crystal & system & theory & remark & result \\
\hline
rutile germanium dioxide & substitutional Ag on the Ge site (Ag_Ge), charge -1, spin 1, about D2h symmetry, nucleus: O with 2 Ge at 1.82 Å and 1 Ag at 2.04 Å, 2.04 Å from the atom with the most spin, mean of 2 alike & HSE & - & site-projected net spin of p character (PAW sphere) 0.114 electrons \\
diffusion of the interstitial N along the coincidence interface of C54 TiSi2(001) with Si-terminated 3C-SiC(111) & supercell of 3:7 surface unit cells, 10.7° in-plane rotation, 1.6% and 1% strain applied to SiC, indexed with a < b < c & r²SCAN & this method missed its lab check; an idealized interface & barrier height for diffusive migration along [110] 2.74 eV; migration barrier in the plane, perpendicular to [110] 2.74 eV; lowest-direction migration energy relative to bulk 1.80 eV; migration barrier in the easiest direction minus the bulk's, plus the segregation energy -0.78 eV \\
uncovered (0001) face of cobalt & C atom (in C2H5; bonded to 3 H and C, and to Co of the surface) of the adsorbed product of the step ZnEt2 → ZnEt* + Et*, surface coverage 1.19 nm⁻² & r2SCAN on r2SCAN+rVV10 geometries & the product may have lower forms & Bader charge on C in the ground state -0.02 e; C Bader charge (core-hole state, incl. hole charge) -1.10 e; Bader electron gain ΔN of the adsorbate in response to core ionization (overestimates the transferred charge) 0.57 \\
GaN(0001) with three F for every four top Ga atoms & reaction GaBr* + F* + SiBr4(g) → GaBr2* + SiFBr3(g) at a top Ga atom (originally bonded to 3 N and 3 F), A = 1.40 nm² per surface cell & RPBE//r2SCAN+rVV10 & not checked against measurements; a state may be metastable; the polar slab has an unscreened field & reaction energy of the ligand's uptake -0.80 eV \\